{"compound": "PtCu3", "space_group": "Pm-3m", "system": "Sc substituting for Pt, 1 in 8", "method": "r²SCAN", "unit cell dimension a [Å]": 3.698, "average nearest-neighbor distance at the 12-coordinate dopant site [Å]": 2.647, "atomic volume change ΔΩ/Ω0 [%]": 1.183}
{"compound": "CoAuSn6", "space_group": "R-3", "system": "(11-20) surface, 12.6 Å film", "method": "optPBE-vdW", "remark": "doubtful: it includes the strain energy of another functional's geometry", "surface energy γ [J m-2]": 0.7}
{"compound": "S₂Te", "space_group": "C2, monoclinic", "system": "ultrathin sheet, thickness 1 layer", "method": "r2SCAN+D3(BJ)", "cleaving energy [J m-2]": 0.3}
{"compound": "ordered Ta₀.₅Nb₀.₅Ru₂Co", "space_group": "Pmm2, orthorhombic", "system": "neutral Ru-site vacancy (V_Ru) (site 3 of 4), 32-atom supercell", "method": "r2SCAN+rVV10", "electronic density of states near the Fermi level (within about 0.4 eV) [states/eV per atom]": 1.032}
{"compound": "Ti2Sn", "space_group": "P63/mmc", "system": "Er substituting for Sn, 25% Er", "method": "PBEsol", "spin polarization near the Fermi level [%]": -21.38, "total magnetization of the cell [μB]": 2.298, "largest single-site spin moment (m_max) [μB]": 2.498}
{"compound": "Pd2F5", "space_group": "P-1", "system": "Cl substituting for F (site 2 of 3), 1 in 20", "method": "HSE06", "electronic density of states near the Fermi level (within about 0.4 eV) [states/eV per atom]": 0.216}
{"compound": "SiTaV", "space_group": "P6̄2m, hexagonal", "method": "r²SCAN", "ΔHf [eV atom⁻¹]": -0.6}
{"compound": "Fe₆Ni₄PdPt", "space_group": "P4mm, tetragonal", "system": "Cu substituting for Ni (Cu_Ni) (site 3 of 4), x_Cu = 25%", "method": "PBEsol", "unit cell dimension a [Å]": 2.569, "length of lattice vector c [Å]": 21.42, "average nearest-neighbor distance at the 12-coordinate dopant site [Å]": 2.545, "atomic volume change ΔΩ/Ω0 [%]": 0.716}
{"compound": "C₂MgSSc₄(112̄0) surface", "space_group": "P6̄m2, hexagonal", "system": "film 6.7 angstroms in thickness", "method": "r²SCAN", "electronic density of states near the Fermi level (within about 0.2 eV) [states/eV per atom]": 0.406}
{"compound": "CrF₆InSc", "space_group": "C2, monoclinic", "method": "PBEsol+U", "remark": "doubtful", "mh* (harmonic average over directions) [mₑ]": 8.717}
{"compound": "Au₂Ca₃Sr₄(010) surface", "space_group": "C2/m, monoclinic", "system": "film 8.3 angstroms in thickness", "method": "HISS", "remark": "doubtful: it includes the strain energy of another functional's geometry", "surface energy γ [J m-2]": 0.4}
{"compound": "Hg₂IrMo₂Ni₃", "space_group": "I4mm, tetragonal", "method": "PBEsol", "ΔHf [eV atom⁻¹]": 0.0}